Compound & Symmetry & System & Method & Remark & Conduction band minimum below the vacuum level [eV] & expt. \\
\hline
rhombohedral ordered Sn$_{0.25}$Si$_{0.75}$ & No. 160 & (11$\bar{2}$0) surface, 6.0 Å film, hydrogen-capped & GGA-PBEsol & - & 3.42 & - \\
tetragonal Rb$_{4}$HCl$_{3}$ & No. 123 & (1 1 0) surface, 9.7 Å film & GGA-PBE & - & 0.85 & - \\
t-ZrO$_{2}$ & - & (1 0 0) surface, 9.1 Å film & vdW-DF-cx & - & 2.33 & ZrO2 (phase not stated): electron affinity = 2.4 eV \\
rutile (TiO$_{2}$) & - & (1 0 0) surface, 4.6 Å film & HSEsol & - & 4.26 & TiO2 (rutile, P42/mnm): electron affinity = 4 eV \\
stishovite (SiO2) & P42/mnm & (001) surface, 4.0 Å film & HSE06@PBE & - & 4.47 & SiO2 (amorphous): electron affinity = 0.9 eV (298 K) \\
HfTiGe2Te8 & - & sheet & GGA-PBE & - & 4.16 & - \\
trigonal indium gallium aluminum phosphide InGaAlP$_{3}$ & No. 156 & (11$\bar{2}$0) surface, 4.0 Å film & GGA-PBE & - & 3.57 & - \\
wurtzite GaP & P63mc & (10-10) surface, 13.3 Å film & MS2 & - & 3.84 & GaP (cubic, F-43m): electron affinity = 4 eV \\
rhombohedral As$_{2}$Se$_{3}$ & No. 166 & free-standing 2D crystal, 1 layer & r²SCAN+rVV10 & - & 4.52 & - \\
thortveitite-type Cd2As2O7 & C2/m & (110) surface, 5.6 Å film & GGA-PBEsol & - & 5.61 & - \\
monoclinic InSb$_{3}$Te$_{6}$ & No. 8 & free-standing 2D crystal, 1 layer & PBE+D3 & doubtful & 4.37 & - \\
monoclinic SnSSe & No. 11 & free-standing 2D crystal, 2 layers & PBE+D3 & - & 5.57 & - \\
GeSiO4 & C2221 & (110) surface, 10.0 Å film & GGA-PBE & - & 4.46 & - \\
monoclinic BaSeO$_{3}$ & No. 11 & (0 1 0) surface, 8.5 Å film & GGA-PBEsol & - & 2.48 & - \\
BaCl2 & - & (10-10) film, about 14 Å thick, with F for the outermost Cl & HSE06@PBE & - & 1.57 & - \\
In4GaP5 & Imm2 & (100) surface, 6.1 Å film & optB88-vdW & - & 4.66 & - \\
GeSb$_{2}$SeTe$_{3}$ & - & neutral Te vacancy defect (next to 3 Ge and 3 Sb) in a sheet, 28-atom cell & GGA-PBE & doubtful & 5.36 & - \\
tiemannite (HgSe) & - & (1 1 0) surface, 13.0 Å film & HSE & - & 4.85 & - \\
RbTlO & P4/nmm & (100) surface, 12.7 Å film & GGA-PBE & - & 2.91 & - \\
rhombohedral ScSbSeTe$_{2}$ & No. 160 & free-standing 2D crystal, 1 layer & PBE+D3(BJ) & doubtful & 3.40 & - \\
hafnium sulfide HfS$_{2}$ & - & free-standing 2D crystal & DFT-LDA & - & 5.37 & - \\
zinc-blende SnC & - & (1 1 0) surface, 5.4 Å film, hydrogen-capped & GGA-PBEsol & - & 2.36 & - \\
beta-Ge$_{3}$N$_{4}$ & - & (0001) surface, 6.2 Å film & HSE06@PBE & - & 4.77 & - \\
ε-FeSi & P213 & (001) surface, 4.5 Å film & GGA-PBEsol & doubtful & 4.67 & - \\
zinc-blende Si$_{0.5}$Ge$_{0.5}$ & - & (1 1 0) surface, 9.9 Å film, hydrogen-capped & GGA-PBE & - & 3.44 & - \\
cubic lithium arsenide Li$_{3}$As & No. 225 & (1 1 0) surface, 15.2 Å film & HSE03 & - & 2.68 & - \\
Sb$_{2}$S$_{3}$ & - & free-standing 2D crystal & DFT-LDA & - & 4.62 & - \\
monoclinic SnGeSi & No. 12 & (0 0 1) surface, 16.0 Å film, hydrogen-capped & r²SCAN+D3(BJ) & - & 3.90 & - \\
gadolinium oxide Gd$_{2}$O$_{3}$ & - & (0001) thin film, about 12 Å thick & GGA-PBEsol & - & 2.85 & - \\
trigonal InBNSb & No. 156 & (11$\bar{2}$0) surface, 7.2 Å film & r²SCAN & - & 4.20 & - \\
ZrHfSe4 & I-4m2 & (100) surface, 10.5 Å film & HSE & - & 5.08 & - \\
monoclinic ZnCd$_{3}$Se$_{2}$Te$_{2}$ & No. 8 & (0 1 0) surface, 6.6 Å film & PW91 & - & 3.94 & - \\